Computed values

compound, case, theory, remark, result
clean Si(100)-p(2×2) with buckled dimers, "Cl atom (bonded to Si of the surface) of the adsorbed product of the step SiCl3* → SiCl2* + Cl* (earlier: Si2Cl6 dissociates at its bond to SiCl3; SiCl3 = trichlorosilyl), θ = 0.85 nm⁻²", r2SCAN+rVV10, the product may have lower forms, bond length Cl-Si (to the surface) 2.08 Å; height above the adsorbate-free surface's top heavy atom 1.6 Å
beta-Si₃N₄ (10-10) (clean surface), "Cl atom (in Cl2Si; bonded to Si; one of 2 alike) of reacted SiCl4 (split into Cl2Si (on N) and 2 × Cl (on Si)), θ = 0.76 nm⁻²", r2SCAN+rVV10, other products may be lower, bond length Cl-Si 2.05 Å; height above the adsorbate-free surface's top heavy atom 2.3 Å
clean wurtzite ZnO(10-10), "Cl atom (in Cl2Si; bonded to Si; one of 2 alike) of the adsorbed product of the step SiCl3* → SiCl2* + Cl* (earlier: Si2Cl6 dissociates at its bond to SiCl3; SiCl3 = trichlorosilyl), θ = 0.75 nm⁻²", r2SCAN+rVV10, the product may have lower forms, bond length Cl-Si 2.06 Å; height above the adsorbate-free surface's top heavy atom 2.4 Å
bare Au(111), "Cl atom (in ClH2Si; bonded to Si) of the adsorbed product of the step SiH2Cl2 → SiH2Cl* + Cl*, coverage 0.86 per nm²", r2SCAN+rVV10, the real surface's full reconstruction is left out; the product may have lower forms, bond length Cl-Si 2.08 Å; height above the adsorbate-free surface's top heavy atom 3.1 Å
"HfO₂(-111) (monoclinic, clean surface)", "Cl atom (in C2H6ClSi; bonded to Si, and to Hf of the surface) of reacted SiMe2Cl2 (split into C2H6ClSi (on Hf and O) and Cl (on Hf)), θ = 0.76 nm⁻²", r2SCAN+rVV10, other products may be lower, bond length Cl-Si 2.15 Å; bond length Cl-Hf (to the surface) 2.83 Å; height above the adsorbate-free surface's top heavy atom 1.9 Å
bare (111)-oriented platinum surface, "Cl atom (in Cl3Si; bonded to Si; one of 3 alike) of the adsorbed product of the step SiCl4 → SiCl3* + Cl*, θ = 0.94 nm⁻²", r2SCAN+rVV10, the program warned about the relaxation's electronic state; the product may have lower forms, bond length Cl-Si 2.06 Å; height above the adsorbate-free surface's top heavy atom 3.2 Å